| crystal | case | method | remark | result |
|---|---|---|---|---|
| pristine Mo(110) | O atom (bonded to C and Si, and to Mo of the surface; one of 3 alike) of intact adsorbed Si(nPr)(OMe)3, at a coverage of 0.65/nm² | r²SCAN+rVV10 | at best metastable, as a reacted form is lower | internuclear distance of the oxygen-carbon bond 1.45 Å; internuclear distance of the oxygen-silicon bond 1.66 Å; distance from adsorbate O to the bonded surface Mo atom 2.34 Å; vertical position with respect to the top non-H surface atom prior to adsorption 2.4 Å |
| bare, unpassivated (001) surface of the C54 polymorph of TiSi$_{2}$ | O atom (bonded to C and Si, and to Ti of the surface) of intact adsorbed SiMe3(OMe), at a coverage of 0.64/nm² | r²SCAN+rVV10 | the thin slab distorts; the surface is metastable, as it has a lower form; at best metastable, as a reacted form is lower; a bond of the surface opens | internuclear distance of the oxygen-carbon bond 1.46 Å; internuclear distance of the oxygen-silicon bond 1.72 Å; distance from adsorbate O to the bonded surface Ti atom 2.16 Å; vertical position with respect to the top non-H surface atom prior to adsorption 2.3 Å |
| pristine Cu(111) | O atom (in C4H10AlO; bonded to C and Al, and to Cu of the surface) of the adsorbed product of the step AlMe2(OiPr) → AlMe(OiPr)* + Me*, at a coverage of 1.14/nm² | r²SCAN+rVV10 | the product may have lower forms | internuclear distance of the oxygen-carbon bond 1.44 Å; internuclear distance of the oxygen-aluminum bond 1.77 Å; distance from adsorbate O to the bonded surface Cu atom 2.15 Å; vertical position with respect to the top non-H surface atom prior to adsorption 2.3 Å |